{"compound": "Hf2Pt2Co2ZnGa", "space_group": "P-4m2", "system": "at 6 GPa", "method": "PBEsol", "computed bandgap energy [eV]": 0.00}